formula, symmetry, theory, remark, formation energy [eV/atom]
NaAg3HfS4, Imm2, MS0, doubtful: it includes the strain energy of another functional's geometry, -0.76